At the r2SCAN level, Sc diffusing by the vacancy mechanism in niobium trialuminide (I4/mmm, no. 139) (occupying the Al lattice site, associated with a missing Al atom) (remark: this method missed its lab check) shows an activation energy of diffusion at a fixed vacancy concentration of 1.33 eV.
At the RPBE on r²SCAN geometries level, a Be-for-C substitution in titanium(IV) carbide (Fm-3m, no. 225) (element-rich limits at μ_i = μ_i(pure element) or where a vacancy formation energy reaches zero, other compounds neglected) (remark: not checked against measurements) shows a Be impurity formation energy in the Ti-rich limit, referenced to bulk Be of 2.12 eV and a Be impurity formation energy in the C-rich limit, referenced to bulk Be of 2.63 eV.
At the transition-state theory on r²SCAN+rVV10 level, one Kr atom in glassy Nb2O5 (at one cell's bottleneck, in a ring of 5 Nb and 5 O atoms, centred 1.97 Å from the nearest atom of the undisturbed glass, closest contact Kr to O 2.53 Å) (remark: not checked against measurements; a learned potential made the glass; bonds of the glass change; one of the path's saddles is unconfirmed, so the barrier may be too low; uncertain by an order of magnitude or more; a real film may be far more permeable) shows a log₁₀[P/(mol m⁻¹ s⁻¹ Pa⁻¹)] (that cell, dilute gas, 25 °C) of -78.6, a log₁₀[P/(mol m⁻¹ s⁻¹ Pa⁻¹)] (that cell, dilute gas, 200 °C) of -54.9 and a log₁₀[P/(mol m⁻¹ s⁻¹ Pa⁻¹)] (that cell, dilute gas, 400 °C) of -43.0.
At the HISS level, a B-on-N antisite in cubic boron nitride (total magnetization (μB): 1 for q = +1, 2 for q = 0) (remark: the spin is unsure; a lower electronic state was found; such values missed their lab check) shows a vertical optical emission energy, conduction band to defect, charge +1 before capture of 3.42 eV, a vertical absorption energy for exciting an electron from the defect at charge 0 to the conduction band of 5.96 eV, an E_em^vert (h⁺ capture, initial q = 0) of 0.69 eV and a vertical excitation energy from the VBM to the defect level, initial charge state +1 of 3.23 eV.
According to r²SCAN+rVV10, layered hexagonal GaN doped with 33.3 cat% Gd, held flat (in-plane cell vectors of the wurtzite phase's (0001) plane scaled by -2% biaxial strain, one special quasi-random Ga32Gd16N48 cell) has an effective coordination number (ECN) of Ga of 3.2, an average bond length of Ga of 1.883 angstrom, an effective coordination number (ECN) of Gd of 4.0, an average bond length of Gd of 2.257 angstrom, an effective coordination number (ECN) of N of 2.7 and an average bond length of N of 1.924 angstrom.
At the RPBE ΔSCF on r²SCAN+rVV10 geometries level, a Cl atom (bonded to 3 Pt of the surface) of reacted HCl (split into Cl (on Pt) and H (on Pt)) on bare Pt(111) (coverage 0.94 per nm²) (remark: not checked against measurements; other products may be lower) shows a BE(Cl 2p3/2) + Φ(adsorbate-free surface) − BE(Cl 2p3/2, Cl bonded to H in HCl gas) of -3.31 eV.
According to r²SCAN with half a core hole, an O atom (neighbours Ga at 1.80 Å (which has 4 O), Zn at 2.03 Å (4 O), Zn at 2.06 Å (5 O), Zn at 2.14 Å (4 O)) in amorphous oxide of Ga and Zn in the atomic ratio 2:1 (no defects, quench #2, broadening = 1 eV, energy calibrated to expt. ZnO peak) (remark: not checked against measurements; a learned potential made the glass) has an absolute height of the 1st of 2 peaks in the oxygen K-edge absorption spectrum of 1.14 Mb and an O K-edge XANES peak height (absolute cross section, 2nd of 2 peaks) of 1.20 Mb.
At the LAK on r²SCAN geometries level, an O atom (bonded to 1 In, 1 Ga and 1 Zn; 3.36 Å from the defect) at an O vacancy (charge 0; the missing O was bonded to 3 In and 1 Zn; nearest metals In at 1.9 Å, In at 2.2 Å, Zn at 2.5 Å, In at 2.6 Å and Ga at 3.2 Å) in amorphous In-Ga-Zn-O (In:Ga:Zn = 4:1:1) (remark: such values missed their lab check; a learned potential made the glass) shows a ¹⁷O C_Q of 4.36 MHz.
At the r²SCAN with a full core hole level, an O atom (neighbours Ga at 1.84 Å (which has 4 O), Zn at 1.96 Å (4 O), In at 2.04 Å (4 O); 2.72 Å from the defect) at an O vacancy (charge +2; the missing O was bonded to 2 In and 1 Zn; nearest metals In at 2.3 Å, In at 2.6 Å, Zn at 2.8 Å, Ga at 2.9 Å and Ga at 3.4 Å) in amorphous In-Ga-Zn-O (In:Ga:Zn = 3:2:1) (1 eV broadening, energies calibrated against the measured ZnO peak) (remark: such values missed their lab check; a learned potential made the glass) shows an O K-edge absorption onset at a cross section of 0.25 Mb of 531.49 eV, an absorption-weighted mean photon energy ⟨E⟩ at the O K edge from 528 to 548 eV of 538.70 eV, an oxygen K-edge absorption peak energy (1st of 3 peaks) of 535.1 eV, an O K-edge absorption peak energy (2nd of 3 peaks) of 537.9 eV and an energy of the 3rd of 3 absorption maxima at the oxygen K edge of 547.0 eV.
At the r2SCAN level, a near-interface As dangling bond in Al2O3/In0.5Ga0.5As(110) with two As-Ga back bonds and one As-In back bond (1.0 Å into the In0.5Ga0.5As from interface 1, the upper (110) face of In0.5Ga0.5As against Al2O3, total charge 0, reaction: As• + H2O → As-OH + H) (remark: one path at one site in one model; the released atom ends up bonded, not free; an end point may not be fully relaxed; the path dips below its start; not checked against measurements) shows an initial-state energy on the reaction path, measured from the bare neutral dangling bond and isolated H2O of -0.13 eV.
According to r²SCAN+rVV10//rev-vdW-DF2, the reaction RuCp2* → Ru(cyclo[CCHCHCHCH])(Cp)* + H* on Ru(10-15) precovered with 8.9 CO per nm² (1.69 nm² cell) (remark: the same calculation in rev-vdW-DF2 missed its lab check on clean surfaces' barriers; an adsorbate's ring lies on the surface, and has nearly left its metal) has an E_a from the adsorbed reactant of 1.05 eV.
According to r2SCAN, an O atom (bonded to 2 Ga and 1 Zn; 2.70 Å from the defect) at an O vacancy holding one H (charge -1; as H on metal; the missing O was bonded to 2 Ga and 1 Zn; nearest metals Ga at 1.5 Å, Ga at 1.5 Å, Zn at 2.1 Å, Zn at 3.5 Å and Zn at 3.6 Å) in amorphous In-Ga-Zn-O (In:Ga:Zn = 1:4:1) (remark: such values missed their lab check; a learned potential made the glass; metals trap two of the electrons, and in HSE06 such forms are almost never as stable as charge +1) has a ¹⁷O C_Q of 5.92 MHz and a η_Q of 0.36.
According to PBEsol, wz-ZnS with a cation-site Ca concentration of 8.33% (no applied stress, one SQS realization with cell contents Zn44Ca4S48) (remark: not checked against measurements) has an ε_⊥(0) relative to c at fixed strain of 8.74, a static dielectric constant along c at fixed strain of 9.66, an ε_∞ perpendicular to c of 5.85 and an optical dielectric constant along the c-axis of 5.96.
At the LAK on r²SCAN geometries level, the O atom (of those within 4 Å) whose 1s level changes most at interstitial H (charge -1) in amorphous oxide of In and Zn in the atomic ratio 1:5 (remark: such values missed their lab check; a learned potential made the glass; some sites aren't minima in HSE06; some sites include a lasting rearrangement of the glass; most sites probably have a lower form) shows a mean abs(C_Q) of ¹⁷O over 7 sites coordinated by 4 Zn of 2.55 MHz.
At the LAK with a full core hole on r²SCAN geometries level, an O atom (neighbours Zn at 1.96 Å (which has 4 O), Zn at 1.97 Å (4 O), Zn at 2.02 Å (4 O), Zn at 2.07 Å (4 O)) in amorphous oxide of Ga and Zn in the atomic ratio 1:5 (no defects, quench #4, broadening = 1 eV, energy calibrated to expt. ZnO peak) (remark: not checked against measurements; a learned potential made the glass) shows an absolute height of the 1st of 2 peaks in the oxygen K-edge absorption spectrum of 1.13 Mb and an O K-edge XANES peak height (absolute cross section, 2nd of 2 peaks) of 0.39 Mb.
At the r²SCAN with half a core hole level, an O atom (of a hydroxyl; neighbours In at 2.10 Å (which has 5 O), Zn at 2.14 Å (4 O), Zn at 2.23 Å (4 O); H at 0.975 Å; 0.97 Å from the defect) at interstitial H (charge +1; as a hydroxyl; nearest metals Zn at 2.3 Å, Zn at 2.6 Å, In at 2.7 Å, Ga at 2.7 Å and Zn at 2.7 Å) in a-InGaZnO4 (cooling rate 270 K/ps) (1 eV broadening, energies calibrated against the measured ZnO peak) (remark: such values missed their lab check; a learned potential made the glass) shows an O K-edge absorption onset at a cross section of 0.25 Mb of 533.07 eV, an absorption-weighted mean photon energy ⟨E⟩ at the O K edge from 528 to 548 eV of 539.79 eV, an oxygen K-edge absorption peak energy (1st of 3 peaks) of 536.5 eV, an O K-edge absorption peak energy (2nd of 3 peaks) of 539.0 eV and an energy of the 3rd of 3 absorption maxima at the oxygen K edge of 540.8 eV.